Calculated properties

HSE06 ΔSCF on r²SCAN+rVV10 geometries gives an N atom (bonded to 2 C and Si, and to Si of the surface) of intact adsorbed SiMe3(NMe2) on beta-Si3N4 (0001) (clean surface) (coverage = 0.67/nm2) (remark: its lab check passed, but had no case like this; the surface is metastable, as it has a lower form; at best metastable, as a reacted form is lower) a N 1s binding energy (referenced to the vacuum level of the adsorbate-free surface, calibrated to one measured line) of 405.82 eV and a ΔBE(N 1s) vs. the substrate peak of 3.17 eV. r²SCAN ΔSCF on r²SCAN+rVV10 geometries predicts that an N atom (in C9H24HfN3; bonded to 2 C and Hf; accepting an H bond from O) of the adsorbed product of the step O-H* + Hf(NEtMe)4 → O-Hf(NEtMe)3* + HNEtMe on a-SiO2 with OH coverage of 4.1 nm⁻² (coverage = 0.69/nm2) (remark: its lab check passed, but had no case like this; one small patch, and a learned potential made the glass; the surface is metastable, as it has a lower form; the product may have lower forms) has a N 1s binding energy (referenced to the vacuum level of the adsorbate-free surface, calibrated to one measured line) of 403.67 eV. PBEsol ΔSCF on r²SCAN+rVV10 geometries gives an N atom (bonded to 2 H and C, and to Hf of the surface) of intact adsorbed (3-aminopropyl)triethoxysilane on hydroxyl-covered monoclinic HfO2(-111) with OH densities of 2.3 nm⁻² (terminal) and 2.3 nm⁻² (bridging) (coverage = 0.76/nm2) (remark: its lab check passed, but had no case like this; partly dissociated, with a bond stretched by over 18%; a bond of the surface opens) a N 1s binding energy (referenced to the vacuum level of the adsorbate-free surface, calibrated to one measured line) of 404.93 eV. r²SCAN ΔSCF on r²SCAN+rVV10 geometries gives an N atom (bonded to C and N, and to Ru of the surface) of intact adsorbed 1,2,4-triazole on Ru(0001)-(1×1)-H with H in all fcc hollows (coverage = 0.99/nm2) (remark: its lab check passed, but had no case like this) a binding energy of the N 1s photoemission line (zero at the Fermi level, calibrated using one measured line) of 399.92 eV. HSE06 ΔSCF on r²SCAN+rVV10 geometries gives an N atom (bonded to H, N and C; donating an H bond to O) of intact adsorbed benzotriazole on bare α-Al2O3 (0001) substrate (coverage = 0.73/nm2) (remark: its lab check passed, but had no case like this) a N 1s binding energy (referenced to the vacuum level of the adsorbate-free surface, calibrated to one measured line) of 405.95 eV. r²SCAN ΔSCF on r²SCAN+rVV10 geometries predicts that a surface N atom (bonded to 5 Ti, and to W of the adsorbate; level with the adsorbate-free surface's top heavy atom) beside intact adsorbed WF6 on clean TiN(100) slab (coverage = 0.86/nm2) (remark: its lab check passed, but had no case like this) has a binding energy of the N 1s photoemission line (zero at the Fermi level, calibrated using one measured line) of 397.49 eV, a ΔBE(N 1s) vs. the substrate peak of 0.27 eV, a N 1s initial-state shift vs. the substrate line of 0.25 eV and a final-state relaxation term in BE(N 1s) − BE(substrate N 1s) of 0.02 eV. r²SCAN ΔSCF on r²SCAN+rVV10 geometries predicts that a surface N atom (bonded to 3 Al; level with the surface's top heavy atom; one of 6 alike) of clean AlN(10-10) slab (remark: its lab check passed, but had no case like this) has a N 1s XPS binding energy on the vacuum scale with single-line experimental calibration of 400.17 eV, a ΔBE(N 1s) vs. the substrate peak of -0.94 eV, a N 1s initial-state shift vs. the substrate line of -0.97 eV and a final-state relaxation term in BE(N 1s) − BE(substrate N 1s) of 0.03 eV.